DFT results

the aqueous cleavage of the Si-O bond of Si(C(CH3)3)(OH)2-OSiH3 (a cluster model of a low-k film or a silane's monolayer) by F⁻ (plus 3 explicit H2O, etchant conc. 1 M, proceeding associatively) was studied in LC-ωPBE-D3(BJ)/SMD//B3LYP-D4 (remark: this method missed its lab check), where its Δ‡G at 25 °C (greatest increase from the reactants or any preceding local minimum) equals 96.8 kJ/mol and its log10 of the Eyring rate constant per bond (s⁻¹) at 25 °C and 1 M etchant equals -4.2.